Simulation summary

Compound	Symmetry	Method	Result
NaSbH2Cl8	C2/m, no. 12	r²SCAN+rVV10	DOS-weighted average of E − E_VBM over occupied Cl 3p states -1.50 eV
Cs3TlAs2	Ibam, no. 72	r²SCAN+rVV10	DOS-weighted average of E − E_VBM over occupied As 4s states -9.30 eV; As 4p orbital occupancy per atom 4.2; DOS-weighted average of E − E_VBM over occupied As 4p states -0.91 eV
KBiMgSe3	P2_1/m, no. 11	r²SCAN+rVV10	DOS-weighted average of E − E_VBM over occupied Se 4p states -1.63 eV
chalcopyrite ZnGeP2	I-42d	r2SCAN meta-GGA	DOS-weighted average of E − E_VBM over occupied P 3p states -3.22 eV